crystal  case  method  remark  result
Cu(111) (clean surface)  reaction HfCp2Me2 → HfC11H13* + CH3* (HfCp2Me2 = bis(cyclopentadienyl)dimethylhafnium) at a full inhibitor layer of aniline (bound by aniline → C6H6N* + ½ H2; 5.4 per nm²), 1.48 nm² surface unit cell, gas-phase pressure of 10 Pa  transition-state theory on r2SCAN+rVV10  not checked against measurements; a surface atom is drawn up, over an unknown barrier; from a constrained structure, not a true saddle; the top may be a constrained point on the way into the layer; with estimated vibrations  log10 of the prefactor of the reaction from the adsorbed state in s⁻¹ at 250 °C 12.0; log10 of the rate constant from the adsorbed state in s⁻¹ at 250 °C -33.4
W(110) (clean surface)  reaction HfCl4 → HfCl3* + Cl* at a full inhibitor layer of hexanethiol (bound by HexSH → C6H13S* + ½ H2; 6.1 per nm²), 1.48 nm² surface unit cell, gas-phase pressure of 10 Pa  transition-state theory on r2SCAN+rVV10  not checked against measurements; a higher saddle may lie on the way; from a constrained structure, not a true saddle; the inhibitors move aside, over an unknown barrier; the top may be a constrained point on the way into the layer; with estimated vibrations  log10 of the prefactor of the reaction from the adsorbed state in s⁻¹ at 250 °C 11.3
Ru(0001) (clean surface)  reaction RuO4 → RuO3* + O* at a full inhibitor layer of butanoic acid (bound by nPrCOOH → C4H7O2* + ½ H2; 6.3 per nm²), 1.57 nm² surface unit cell, gas-phase pressure of 10 Pa  transition-state theory on r2SCAN+rVV10  not checked against measurements; from a constrained structure, not a true saddle; the adsorbed precursor is ionized, so this holds only at about one per cell; the inhibitors move aside, over an unknown barrier; the rate leaves out the wait in a deeper state, so may be far too fast; the top may be a constrained point on the way into the layer; with estimated vibrations  log10 of the prefactor of the reaction from the adsorbed state in s⁻¹ at 250 °C 12.1; log10 of the rate constant from the adsorbed state in s⁻¹ at 250 °C -12.9
amorphous HfO2 with 6.7×10¹⁴ OH/cm²  reaction O-[C6H12BO2]* + HfCl4 → O-HfCl3* + [C6H12BO2]Cl at a full inhibitor layer of pinacolborane (bound by HBpin + H* → BC6H12O2* + H2; 3.3 per nm²), less one molecule per cell,, 1.19 nm² surface unit cell, gas-phase pressure of 10 Pa  transition-state theory on r2SCAN+rVV10  not checked against measurements; one patch of a glass that a learned potential made; with estimated vibrations  log10 of the prefactor of the reaction from the adsorbed state in s⁻¹ at 250 °C 12.1; log10 of the rate constant from the adsorbed state in s⁻¹ at 250 °C 2.9
α-cristobalite SiO2(101) surface with 4.9 Si-H groups per nm²  reaction HfCp(NMe2)3 → Hf(C5H5)(NMe2)2* + NMe2* (opening one of the surface's Si-O bonds; HfCp(NMe2)3 = (cyclopentadienyl)tris(dimethylamido)hafnium), 1.63 nm² surface unit cell, gas-phase pressure of 10 Pa  transition-state theory on r2SCAN+rVV10  this method missed its lab check on sticking probabilities; a lower path may exist; with estimated vibrations  log10 of the prefactor of the reaction from the adsorbed state in s⁻¹ at 250 °C 10.6; log10 of the rate constant from the adsorbed state in s⁻¹ at 250 °C -16.0
clean TiN(100)  reaction [C5H7O2]* + Mo(cht)(CO)3 → [C5H7O2]Mo(cht)(CO)2* + CO (Mo(cht)(CO)3 = tricarbonyl(cycloheptatriene)molybdenum) at a full inhibitor layer of acetylacetone (enol) (bound by Hacac → C5H7O2* + ½ H2; 3.4 per nm²), less one molecule per cell,, 1.78 nm² surface unit cell, gas-phase pressure of 10 Pa  transition-state theory on r2SCAN+rVV10  not checked against measurements; a spectator ligand has slipped on or left its metal; with estimated vibrations  log10 of the prefactor of the reaction from the adsorbed state in s⁻¹ at 250 °C 13.1; log10 of the rate constant from the adsorbed state in s⁻¹ at 250 °C -5.6
Mo(110) (clean surface)  reaction MoF6 → MoF5* + F* at a full inhibitor layer of acetylacetone (enol) (bound by Hacac → C5H7O2* + ½ H2; 3.3 per nm²), 1.54 nm² surface unit cell, gas-phase pressure of 10 Pa  transition-state theory on r2SCAN+rVV10  not checked against measurements; each molecule is taken to wait as the bound ion; the adsorbed precursor is ionized, so this holds only at about one per cell; with estimated vibrations  log10 of the prefactor of the reaction from the adsorbed state in s⁻¹ at 400 °C 12.3; log10 of the rate constant from the adsorbed state in s⁻¹ at 400 °C 0.2
amorphous MoO3 with 4.1 OH per nm² (a model of molybdenum's native oxide), carrying the product of Ru(dmbd)(CO)3 → Ru(dmbd)(CO)2* + CO  reaction Ru(dmbd)(CO)2* + H2 → RuH(CO)2(dmbd·H)*, 1.46 nm² surface unit cell, gas-phase pressure of 10 Pa  transition-state theory on r2SCAN+rVV10  not checked against measurements; from a constrained structure, not a true saddle; its electronic state is in doubt; one patch of a glass that a learned potential made; the precursor's own reaction is doubtful; with estimated vibrations  log10 of the prefactor of the reaction from the adsorbed state in s⁻¹ at 250 °C 14.0; log10 of the rate constant from the adsorbed state in s⁻¹ at 250 °C 6.4
Si0.5Ge0.5(100) with Si-OH and Ge-H on every dimer, zigzagging between the two sides of the row  reaction Ge-H* + MoOCl4 → Ge-MoOCl3* + HCl, 1.22 nm² surface unit cell, gas-phase pressure of 10 Pa  transition-state theory on r2SCAN+rVV10  this method missed its lab check on sticking probabilities; an electron probably moves on adsorption; one random arrangement of the alloy; with estimated vibrations  log10 of the prefactor of the reaction from the adsorbed state in s⁻¹ at 250 °C 12.5; log10 of the rate constant from the adsorbed state in s⁻¹ at 250 °C 3.3
wurtzite CoO(0001) with 5.7 bridging OH per nm² (a model of cobalt's native oxide)  reaction Ru(tmm)(CO)3 → Ru(tmm)(CO)2* + CO (Ru(tmm)(CO)3 = tricarbonyl(trimethylenemethane)ruthenium) at a full inhibitor layer of butanethiol (bound by BuSH + OH* → C4H9S* + H2O; 5.7 per nm²), less one molecule per cell,, 1.40 nm² cell, gas at 10 Pa  transition-state theory on r2SCAN+rVV10  not checked against measurements; a higher saddle may lie on the way; with estimated vibrations  log10 of the prefactor of the reaction from the adsorbed state in s⁻¹ at 250 °C 13.0; log10 of the rate constant from the adsorbed state in s⁻¹ at 250 °C -17.2